Simulation summary

Al2B6N5P3 in #156, +2% uniaxial strain along [1-100], other dimensions held | DFT (LDA) | computed Eg^dir: 0.882 eV
F10Na4TiV in #12 | DFT (r2SCAN) (remark: doubtful: it includes the strain energy of another functional's geometry) | formation energy: -3.3 eV/atom
Ni2SnZr in #194 | MS-PBEl | density of states within about 0.2 eV of the Fermi energy: 0.666 states/eV per atom
Ba2CdSb2 in Cmc21 | mTASK | electron effective mass: 0.34 m_0
CrMnMo2 in #225 | DFT (r2SCAN) | B0: 276 GPa
Cu2Se4TiTl2 in #12 | SevenNet-0 (machine-learned potential) | shear modulus (VRH average): 6.37 GPa | Young's modulus (Voigt–Reuss–Hill average): 17.39 GPa | ν (Hill average): 0.364 | aggregate compressional wave velocity VP: 2.033 km/s | speed of sound (shear waves, polycrystal): 0.941 km/s | θD from the mean sound velocity: 110.9 K
Cd3S2Se2Zn in #156 | HSE06@PBE | computed Eg^dir: 1.521 eV
CMnN2 in #194 | DFT (r2SCAN) (remark: not the ground state) | cell length a: 3.345 angstrom | c: 9.543 angstrom | theoretical density: 3.410 g/cm³ | mean nearest-neighbour distance: 1.484 angstrom